DFT results

Compound & Symmetry & Case & Theory & Remark & Result \\
\hline
monoclinic hafnia & P21/c, no. 14 & Pd at the Hf position, charge +2, spin 1, about C1 symmetry, nucleus: O with 3 Hf at 2.16 to 2.22 Å, 2.61 Å from the atom with the most spin & DD-PBE0 on HSE06 geometries & - & isotropic hyperfine parameter a for ¹⁷O -22.9 MHz; ¹⁷O dipolar hyperfine coupling T (A∥ = a_iso + 2T) -59.4 MHz; ¹⁷O NQCC -12.8 MHz; N↑ − N↓ in the atom's Voronoi cell 0.769 electrons \\
substitutionally Zn-doped Σ5 (210)[001] symmetric tilt GB in fcc Cu & - & one Zn atom per 0.14 nm² of boundary, pulled along its normal at 0 K with the lateral lattice held, 30-site bicrystal 3.6 Å across at its narrowest with boundaries 12 Å apart, strain counted from the clean bicrystal's length & r²SCAN & - & distance between the Cu-Zn neighbours that the load stretches most (at 0% strain) 2.70 Å; maximum void radius (center to nearest nucleus) at 0% strain 2.0 Å \\
bare Ru(0001) & - & one impact of a neutral 25 eV Ar atom, incident along the normal, on a line that passes 0.77 Å from Ru at the top and 1.30 Å from Ru 2.0 Å below the top, slab at 0 K, at the moment of the greatest force on the projectile & r2SCAN+rVV10 on r2SCAN geometries & not checked against measurements; one trajectory, not a mean & P.E. w.r.t. the resting slab and a non-interacting projectile 15.39 eV \\
antipolar Pbca-Hf0.5Zr0.5O2 with 12.5% of the host cations replaced by aluminum and 3.12% of the oxygen sites left vacant to compensate & - & clamped to the polar phase's (001) plane at 0% biaxial strain, in its own lowest orientation, one quasi-random Hf14Zr14Al4O62 cell & r2SCAN+rVV10 & - & effective coordination number of O 3.3; average bond distance of O to its bonded neighbors 2.101 Å \\
wurtzite beryllia & P63mc, no. 186 & Bi at the Be position & r²SCAN & - & nearest-neighbour distance dNN of Bi (neighbour: O), charge -3 2.14 Å; Bi displacement from the ideal lattice site, charge state -3 0.31 Å; nearest-neighbour distance dNN of Bi (neighbour: O), charge -4 2.35 Å; Bi displacement from the ideal lattice site, charge state -4 0.17 Å; nearest-neighbour distance dNN of Bi (neighbour: O), charge -5 2.51 Å; Bi displacement from the ideal lattice site, charge state -5 0.04 Å \\
HfSi2 (hafnium disilicide) & Cmcm, no. 63 & C49 structure, axes c < a < b, in shear on (100) along [001], other stresses relaxed & r²SCAN & past the first instability in r2SCAN & volume strain εV under 14% applied shear strain 2.7 %; volume strain εV under 17.5% applied shear strain 3.9 %; volume strain εV under 21% applied shear strain 5.3 %; volume strain εV under 24.5% applied shear strain 6.8 %; volume strain εV under 28% applied shear strain 8.4 % \\
F-43m ZnTe containing 2.8×10²⁰ cm⁻³ of N_Te defects (1.56% of Te sites) & - & periodic array of neutral dopants, at the undoped r2SCAN+rVV10 lattice, no spin-orbit coupling & LAK on r2SCAN geometries & not checked against measurements & band velocity at the Fermi surface normalized to the undoped band's (corrected for the dopant array's band folding) 0.96; unfolded spectral weight at the Fermi level 96 %; N contribution to the band at the Fermi level 0.7 %; projected weight of the undoped band on the atom to be replaced, at the Fermi surface 1.3 % \\
PdSi (palladium monosilicide) & Pnma, no. 62 & (001) surface plane, MnP-type structure, axes b < a < c, 18.4 Å slab, with a stepped cut in a cell of 6.56 × 6.56 Å at 116°, for the outermost Si atom & r²SCAN & - & net Bader charge 0.21 e; d_min(Si-Si) 2.348 Å \\